First-principles data

hexagonal CuAu2Y3Mg3 (P-62m, No. 189) (+2.4% isotropic strain within the (11-20) plane) was studied in PET-OMat-S (machine-learned potential), where its strain energy equals 5.556 meV atom⁻¹ and its direction-averaged in-plane stress σip (positive for tension) equals 1.632 GPa.

cubic Cu3SrGe4O12 (Im-3, No. 204) (under biaxial strain of +2% in the (001) plane, other dimensions fixed) was studied in PET-OMat-S (machine-learned potential), where its strain energy equals 10.74 meV atom⁻¹ and its direction-averaged in-plane stress σip (positive for tension) equals 8.137 GPa.

Within DFT-r2SCAN, B19 PtV (uniaxially strained by +3.6% along [100], zero transverse strain) (remark: doubtful) is found to have a strain energy of 23.58 meV atom⁻¹.

Within PET-OMat-S (machine-learned potential), cubic AlCr (Fd-3m, No. 227) (-1.5% isotropic strain within the (110) plane) is found to have a strain energy of 5.672 meV atom⁻¹ and a direction-averaged in-plane stress σip (positive for tension) of -4.726 GPa.